Computed values

When ReAlGe in P4/nmm is calculated with LAK (remark: doubtful: it includes the strain energy of another functional's geometry), the formation energy from the elements is -0.23 eV per atom.
When RhLi2Ga in P4/mmm is calculated with AM05, the formation energy from the elements is -0.36 eV per atom.
When IrCuAl4 in R-3m, No. 166 is calculated with DFT-PBEsol, the formation energy from the elements is -0.43 eV per atom.
When ZrNbGaC in P-6m2 is calculated with DFT-HSE06, the formation energy from the elements is -0.78 eV per atom.
When Hf2S3Te in Pm is calculated with optB88-vdW, the formation energy from the elements is -1.65 eV per atom.
We ran MACE-MPA-0 (machine-learned potential) on ordered AlSnSe0.5S1.5 in Fmm2, No. 42 and found that its formation energy from the elements is -0.72 eV per atom.
We ran DFT-r2SCAN on NbRu3 in I4/mmm, No. 139 and found that its formation energy from the elements is -0.09 eV per atom.
When Au2CuSn in Pm, No. 6 is calculated with DFT-PBEsol, the formation energy from the elements is 0.01 eV per atom.
When La2LuY3Bi6 in C2/m, No. 12 is calculated with MACE-MPA-0 (machine-learned potential), the formation energy from the elements is -0.93 eV per atom.
When LaTiCu2Ga in I-4m2 is calculated with MS-PBEl, the formation energy from the elements is -0.28 eV per atom.
When Mn2FeCoAs8 in C2/m, No. 12 is calculated with DFT-r2SCAN (remark: doubtful: it relaxed to a cell whose proportions differ from the given one's by over 8%), the formation energy from the elements is -0.22 eV per atom.
We ran RPA@r2SCAN on Rh2PdAl in P4/mmm and found that its formation energy from the elements is -0.48 eV per atom.
We ran BLYP on Ca4PTe2Cl in I4/mmm, No. 139 (remark: doubtful: it includes the strain energy of another functional's geometry) and found that its formation energy from the elements is -1.75 eV per atom.
When ZnIn2S2TeSe in P1, No. 1 is calculated with optB86b-vdW (remark: doubtful: it includes the strain energy of another functional's geometry), the formation energy from the elements is -0.57 eV per atom.
When ZrTi4VN6 in P3m1, No. 156 is calculated with DFT-r2SCAN, the formation energy from the elements is -1.78 eV per atom.
When SrMg2PAs in P3m1, No. 156 is calculated with DFT-PBEsol, the formation energy from the elements is -0.97 eV per atom.
We ran r2SCAN+D3(BJ) on CaLa2VO6 in R-3, No. 148 and found that its formation energy from the elements is -3.38 eV per atom.
We ran DFT (LDA) on Li2GeSe3 in Imm2, No. 44 and found that its formation energy from the elements is -0.75 eV per atom.
When NbPd2Cu in P4/mmm, No. 123 is calculated with DFT-PBEsol, the formation energy from the elements is -0.05 eV per atom.
We ran DFT-PBEsol on ZrSnGe2O8 in Imm2, No. 44 and found that its formation energy from the elements is -2.09 eV per atom.
We ran DFT-PBEsol on LiIn2NbO6 in R3, No. 146 and found that its formation energy from the elements is -2.05 eV per atom.
When TaRuPt4 in F-43m, No. 216 is calculated with DFT-HSE06, the formation energy from the elements is -0.14 eV per atom.
We ran DFT-PBEsol on KRbMg2As2 in P4mm and found that its formation energy from the elements is -0.67 eV per atom.
When Mg3Cd2HgS6 in P3m1, No. 156 is calculated with DFT-r2SCAN, the formation energy from the elements is -1.14 eV per atom.